DFT results

According to r2SCAN+U, CoP₂O₇ in P1̄ has a distance to the next valence band of its spin of 0.00 eV.
According to r2SCAN+U, CsRb₂CeF₆ in P2₁/c has a distance to the next valence band of its spin of 0.00 eV.
According to r2SCAN, La3NiFeS7 in P63 has a distance to the next valence band of its spin of 0.01 eV.
At the r2SCAN+U level, TlHgUBr₆ in P3̄1c shows a distance to the next valence band of its spin of 0.00 eV.
According to r2SCAN+rVV10, Rb₃USb₃Se₈ in R3̄m has a distance to the next valence band of its spin of 0.05 eV.
According to r2SCAN+rVV10, K2TcBr6 in Fm-3m has a distance to the next valence band of its spin of 0.00 eV.
At the r2SCAN+U level, RbCaCeCl₆ in P3̄1c shows a distance to the next valence band of its spin of 0.00 eV and a distance to the valence top of the other spin of 2.27 eV.
At the r2SCAN level, EuAt₂·2H₂O in C2/c shows a distance to the next valence band of its spin of 0.00 eV and a distance to the valence top of the other spin of 1.59 eV.
According to r2SCAN+U+rVV10, WMo2Br12 in P-31m has a distance to the next valence band of its spin of 0.01 eV.
According to r2SCAN, CuSeO3·2H2O in P212121 has a distance to the next valence band of its spin of 0.00 eV.
According to r2SCAN+rVV10, ScUS4 in C2/m has a distance to the next valence band of its spin of 0.01 eV.
According to r2SCAN, CaMnOS in P6₃mc has a distance to the next valence band of its spin of 0.00 eV.